Computed values

Q: What does HSE06 hybrid DFT give for Mn on La's site in hexagonal La2O3 [P-3m1] (charge +1, spin 3/2, about Cs symmetry, nucleus: La with 7 O at 2.35 to 2.71 Å, 4.02 Å from the atom with the most spin, mean of 2 alike) (remark: hardly checked against measurements for such a metal; this charge is never the stable one; the isotropic part lacks core polarization)?
A: The lanthanum-139 principal hyperfine constant closest to zero is 5.71 MHz, the principal ¹³⁹La hyperfine coupling of second-largest magnitude is 6.11 MHz and the eigenvalue of the ¹³⁹La hyperfine interaction tensor with the largest absolute value is 8.27 MHz.

Q: What does HSE06 hybrid DFT give for the (La$_\text{Al}$–La$_\text{Al}$) defect complex in alpha-Al$_2$O$_3$ (charge -1, spin 1/2, about C1 symmetry, nucleus: La with 9 O at 2.17 to 3.02 Å, part of the defect, 3.29 Å from the atom with the most spin) (remark: hardly checked against measurements for such a metal; the orbital term is left out, and may be large; the isotropic part lacks core polarization)?
A: The lanthanum-139 principal hyperfine constant closest to zero is 184 MHz, the principal ¹³⁹La hyperfine coupling of second-largest magnitude is 199 MHz and the eigenvalue of the ¹³⁹La hyperfine interaction tensor with the largest absolute value is 291 MHz.